Calculated properties

Calculations on the reaction BH3(g) → BH2* + H* (dissociative adsorption) at the two atoms of one dimer (bare Ge and bare Ge) on clean Ge(001)-(2×1) surface, ε_xx = ε_yy = −3.0% (surface cell area 2.41 nm²) with r2SCAN+rVV10 (remark: other bonds change too) yield a zero-point correction to the reaction energy (from the separated reactants to the product) of 0.06 eV.
Calculations on tetrakis(dimethylamido)hafnium adsorbed on a full inhibitor layer of benzotriazole (bound by benzotriazole → C6H5N3*; 2.0 per nm²) on bare tungsten(110) (1.48 nm² surface unit cell) with r2SCAN+rVV10 yield a shortest distance from the molecule's N to an inhibitor's H of 2.35 Å, a height of the precursor's Hf above the undisturbed layer's top heavy atom of 1.6 Å and a net Bader charge of the adsorbed molecule of 0.02 e.
Calculations on the Sr-Rh compound Sr₂Rh in Fm3̄m (after r2SCAN structural relaxation) with DFT-PBEsol (remark: the lattice has imaginary phonons at 295 K in one or more functionals) yield a ballistic conductance per area (across the (001) plane) of 0.409 ×10¹⁵ S/m², a ballistic conductance per area (across the (110) plane) of 0.448 ×10¹⁵ S/m² and a ballistic conductance per area (across the (111) plane) of 0.469 ×10¹⁵ S/m².
With RPBE on r2SCAN+rVV10 geometries, we obtain for one Ti atom on free-standing pristine monolayer h-BN, at 2% biaxial tension (remark: the same calculation in r2SCAN+rVV10 missed its lab check) a binding energy (at its deepest site, against the free atom, positive if bound) of 0.47 eV and an energy relative to the free atom (at the transition state for passing through) of 4.11 eV.
Calculations on the reaction Hf(NEtMe)4 → Hf(NEtMe)3* + NEtMe* (Hf(NEtMe)4 = tetrakis(ethylmethylamido)hafnium) at a full inhibitor layer of pyridine (bound by pyridine → C5H4N* + ½ H2; 4.7 per nm²) on bare copper(111) (1.48 nm² surface unit cell) with r2SCAN+rVV10 (remark: not checked against measurements; a surface atom is drawn up, over an unknown barrier; from a constrained structure, not a true saddle) yield a transition-state energy (relative to the separated reactants) of 3.04 eV, an activation barrier (from the adsorbed state) of 3.78 eV and a shift of the transition-state energy by the inhibitor (inhibited less uninhibited surface, each at its best site) of 4.56 eV.
Calculations on monoclinic (P21/c) HfO₂ where La and Gd occupy 6.25% and 6.25% of the cation sites and compensating vacancies occupy 3.12% of the O sites (zero stress, one Hf₂₈La₂Gd₂O₆₂ special quasirandom structure (SQS)) with HSE06 on r2SCAN+rVV10 geometries (remark: not checked against measurements) yield an energy relative to the polar Pca21 phase of -29.5 meV per formula unit.
Calculations on O2 adsorbed on Mo/Si-terminated tetragonal MoSi2(110) with rev-vdW-DF2 (remark: this method missed its lab check on binding energies; some starts fell apart, so it may be short-lived) yield a harmonic free energy of adsorption at 10 Pa (200 °C) of -1.57 eV, a harmonic free energy of adsorption at 10 Pa (300 °C) of -1.32 eV and a harmonic free energy of adsorption at 10 Pa (400 °C) of -1.08 eV.
Calculations on an interstitial Na atom (Naᵢ) in c-BN with DFT-r2SCAN (remark: this charge state isn't settled) yield a distance from the Na atom to its nearest neighbour, B (charge -1) of 1.81 Å.
Calculations on the gas-phase reaction RuF3 + NH3 → RuF2(NH2) + HF with transition-state theory on r2SCAN-D4//PBE0-D3(BJ) (remark: not checked against measurements; the saddle lies below the separated products; a ground state's spin is unsure; the reactants first form a complex; the products need a change of spin; the barrier from the reactants' complex may be much higher; at the collision or kT/h limit) yield a log10 of the rate per molecule in s⁻¹ under 100 Pa of the co-reactant (200 °C) of 7.0.
With r2SCAN+rVV10, we obtain for antipolar orthorhombic (Pbca) ZrO2 with Lu on 12.5% of the cation sites and Nb on 12.5% of the cation sites (stress-free, one quasi-random Zr24Lu4Nb4O64 cell) an effective coordination number of Lu of 6.8, a mean bond length of Lu of 2.229 Å, an effective coordination number of Zr of 6.8, a mean bond length of Zr of 2.148 Å, an effective coordination number of Nb of 6.6 and a mean bond length of Nb of 2.048 Å.
Calculations on the gas-phase dissociation GeCl3(acac)⁻ → GeCl3⁻ + acac (acac: acetylacetonato) with ωB97M-V//ωB97X-D3(BJ) (remark: not checked against measurements) yield a dissociation energy at 0 K of 0.52 eV.
Calculations on Pt replacing Hf (Pt_{Hf}) in hafnium zirconium oxide HfZrO₄ in Pc (polar orthorhombic, layer-by-layer Hf/Zr ordering on (001), defect charge -2) with DFT-r2SCAN (remark: such values missed their lab check) yield an initial-state O 1s binding-energy shift from the perfect crystal (one atom 2.0 Å from the defect's centre, the 3rd highest in value of 3 sorts there) of 0.04 eV, an initial-state O 1s binding-energy shift from the perfect crystal (one atom 2.0 Å from the defect's centre, the 2nd highest in value of 3 sorts there) of 0.20 eV, an initial-state O 1s binding-energy shift from the perfect crystal (one atom 2.0 Å from the defect's centre, the highest in value of 3 sorts there) of 0.46 eV, an initial-state O 1s binding-energy shift from the perfect crystal (one atom 2.1 Å from the defect's centre) of 0.28 eV, an initial-state O 1s binding-energy shift from the perfect crystal (one atom 2.9 Å from the defect's centre, the lower in value of 2 sorts there) of -0.90 eV and an initial-state O 1s binding-energy shift from the perfect crystal (one atom 2.9 Å from the defect's centre, the higher in value of 2 sorts there) of -0.37 eV.
Calculations on the reaction [C2H5O]* + Mo(NtBu)2(NMe2)2 → NMe2* + [C2H5O]Mo(NtBu)2(NMe2) (Mo(NtBu)2(NMe2)2 = bis(tert-butylimido)bis(dimethylamido)molybdenum) at a full inhibitor layer of ethanol (bound by EtOH + OH* → C2H5O* + H2O; 5.4 per nm²), less one molecule per cell, on a-Al₂O₃ with a surface OH coverage of 7.2 per nm² (at a gas pressure of 10 Pa, in a 1.11 nm² simulation cell) with transition-state theory on ωB97M-V//r2SCAN+rVV10 (remark: not checked against measurements; from a constrained structure, not a true saddle; in the adsorbed product the ligand only bridges to the surface; one patch of a glass that a learned potential made; the constraint may raise the top; the slab has a lower form; with estimated vibrations) yield a log10 of the reverse rate constant in s⁻¹ (250 °C) of 6.9.
With DD-r2SCAN, we obtain for an interstitial C atom (Cᵢ) in zinc-blende SiGe in F4̄3m (ordered alloy, total magnetic moment 0 μB for q = 0 and 1 μB for q = -1) (remark: such values missed their lab check) an emission width at 0 K (electron capture at charge 0) of 0.03 eV and an emission width at 0 K (hole capture at charge -1) of 0.12 eV.
With r2SCAN-D4//PBE0-D3(BJ), we obtain for the gas-phase reaction Al(CH3CH(CH2)CH3)3 → Al(CH3CH(CH2)CH3)2(CH3) + CH3CHCH2 (remark: the same calculation in ωB97M-V missed its lab check on main-group barriers) an activation enthalpy at 298 K (one step) of 129.9 kJ/mol.
With DFT-HSE06, we obtain for hydrogen interstitial defect in a-In-Ga-O, In/Ga = 1/5 (sample #7 (180 atoms), Fermi level at the CBM, relative to ½H₂) (remark: a learned potential made the glass; not checked against measurements; includes a lasting rearrangement of the glass) a formation energy at the most stable site (charge -1, as a hydroxyl beside two trapped electrons) of 0.19 eV.